Computed values

According to PBEsol+DMFT, As4Nb2Si4TaW (I4mm) has a maximum dynamically screened moment of a d shell in the paramagnetic state of 0.000 Bohr magnetons, a largest equal-time local magnetic moment of any d shell of 1.702 Bohr magnetons and a m*/m_band of 1.020. At the PBEsol+DMFT level, Au3Co2Cu5Fe2 (Cm) (under biaxial strain of -1.5% in the (001) plane) shows a maximum dynamically screened moment of a d shell in the paramagnetic state of 2.482 Bohr magnetons and a largest equal-time local magnetic moment of any d shell of 2.692 Bohr magnetons. According to PBEsol+DMFT, FeNiPt (Amm2) has a maximum dynamically screened moment of a d shell in the paramagnetic state of 2.525 Bohr magnetons and a largest equal-time local magnetic moment of any d shell of 2.769 Bohr magnetons. At the PBEsol+DMFT level, CrCu3 (Pmmn) (under biaxial strain of +1% in the (001) plane) shows a maximum dynamically screened moment of a d shell in the paramagnetic state of 3.986 Bohr magnetons and a largest equal-time local magnetic moment of any d shell of 4.122 Bohr magnetons. According to PBEsol+DMFT, V4Nb4Mo (I4/mmm) has a maximum dynamically screened moment of a d shell in the paramagnetic state of 0.352 Bohr magnetons, a largest equal-time local magnetic moment of any d shell of 1.902 Bohr magnetons and a m*/m_band of 1.268. At the PBEsol+DMFT level, InNV3 (Pm-3m) shows a maximum dynamically screened moment of a d shell in the paramagnetic state of 0.584 Bohr magnetons, a largest equal-time local magnetic moment of any d shell of 1.966 Bohr magnetons and a m*/m_band of 1.633. According to PBEsol+DMFT, Fe2GaMn4Pb (P-4m2) (remark: not the ground state) has a maximum dynamically screened moment of a d shell in the paramagnetic state of 2.891 Bohr magnetons and a largest equal-time local magnetic moment of any d shell of 3.205 Bohr magnetons. At the PBEsol+DMFT level, O8SnTi2Zr (P422) shows a maximum dynamically screened moment of a d shell in the paramagnetic state of 0.000 Bohr magnetons and a largest equal-time local magnetic moment of any d shell of 1.171 Bohr magnetons.